DFT results

V$_{3}$Mn$_{4}$Ga (Pmmm); r²SCAN; elastic constant C$_{11}$ 167 GPa; elastic constant C$_{12}$ 52.3 GPa; elastic constant C$_{13}$ 54.4 GPa; elastic constant C$_{22}$ 212 GPa; elastic constant C$_{23}$ 13.2 GPa; elastic constant C$_{33}$ 214 GPa
LaFe$_{2}$Co$_{2}$B (Cmm2); r²SCAN; ⟨q$_{Bader}$⟩(La) 1.33 e; ⟨q$_{Bader}$⟩(Fe) -0.04 e; ⟨q$_{Bader}$⟩(Co) -0.27 e; ⟨q$_{Bader}$⟩(B) -0.72 e
C$_{3}$H$_{8}$ON$_{2}$ (P2$_{1}$2$_{1}$2); r2SCAN+rVV10; electron density-of-states effective mass 1.1 m_e; effective DOS N$_{c}$ (T = 300 K) 3e+19 per cm³; spacing of the two lowest CBs 0.58 eV; hole effective mass 6.8 m_e; m*$_{DOS}$,h 10 m_e; N$_{V}$ (300 K) 8.1e+20 per cm³
Cs2PdPt3O6 (R-3m); r²SCAN; mean atomic volume 18.3 Å³ per atom